Formula & Space group & Case & Method & Remark & Result \\
\hline
AgBaSF(100) surface & No. 129 & t_film = 12.6 Å & BEEF-vdW & doubtful: it includes the strain energy of another functional's geometry & surface formation energy 0.6 J/m² \\
PtRh₈(100) surface & No. 139 & t_film = 8.1 Å & DFT-PBEsol & - & E_vac − E_F 4.6 eV \\
Y₄CN(110) surface & No. 74 & t_film = 7.5 Å & DFT-PBEsol & - & E_vac − E_F 2.7 eV \\
Ir₆ZrHf₂Sc₃ & No. 65 & - & optB88-vdW & doubtful: it includes the strain energy of another functional's geometry & formation energy from the elements -1.0 eV atom⁻¹ \\
IrHf₂Si₂ & No. 127 & - & optPBE-vdW & doubtful: it includes the strain energy of another functional's geometry & formation energy from the elements -0.9 eV atom⁻¹ \\
VMn3Te8 & R-3m & sheet, 1 layer & rVV10 & - & electronic DOS in a window of about ±0.2 eV centered on the Fermi energy 0.551 states/eV per atom; spin polarization P close to the Fermi level 35.31 %; maximum site-projected spin moment 3.046 μ_B \\
Ru₂La₂Na₃CsO₁₂ & No. 115 & - & DFT (r2SCAN) & - & density ρ 4.769 g/cc; mean NN distance 2.138 Å; lattice constant a 5.989 Å; unit-cell parameter c 8.482 Å; average distance between Cs and its 12 nearest neighbours 3.061 Å; average distance between Na and its 12 nearest neighbours 2.989 Å \\
Zn₂HfSc & No. 225 & - & PET-OMAD-S (machine-learned potential) & - & volume 18 Å^3/atom \\
Pt4Au & C2/m & - & DFT-PBEsol & - & electronic DOS in a window of about ±0.4 eV centered on the Fermi energy 1.249 states/eV per atom; G_Hill 57.88 GPa; Hill-averaged Young's modulus 161.7 GPa; Poisson's ratio from the Hill-averaged bulk and shear moduli 0.397; polycrystalline longitudinal sound velocity 4.004 km s⁻¹; polycrystalline transverse sound velocity 1.657 km s⁻¹ \\
Ba₄SbTe₂Cl(100) surface & No. 139 & t_film = 3.4 Å & MACE-MPA-0 (machine-learned potential) & - & surface formation energy 0.3 J/m² \\
Mo₂V₉ & No. 12 & - & WC & - & electronic DOS in a window of about ±0.4 eV centered on the Fermi energy 1.352 states/eV per atom \\
AuAg₅O₄ & No. 12 & - & mTASK & - & electronic DOS in a window of about ±0.4 eV centered on the Fermi energy 0.487 states/eV per atom \\